DFT results

Q: What does BEEF-vdW, with its ensemble's spread give for UO2 [Fm-3m]?
A: The formation energy is -3.35 eV per atom.
Measurements on it find a formation enthalpy of -259.2 kcal/mol, or -3.747 eV/atom (fcc cubic).